First-principles data

DFT-PBE gives a Mn-for-Ru substitution in Ru2CoSn (Fm-3m) (substituted fraction x = 1/16) a mean density of states in a window of roughly ±0.4 eV centred on EF of 1.329 states/eV per atom, a spin polarization around the Fermi energy of -34.98 % and a maximum atom-resolved spin moment of 3.201 μ_B.